Calculated properties

## Hf4AuSnN2 [P-6m2], (11-20) surface, 4.8 Å film
HSE results
calculated band gap: 0.0 eV

## Mn₂ZrB₂(100) surface [I4/mmm], 10.1 Å film
GGA-PBEsol results
calculated band gap: 0.0 eV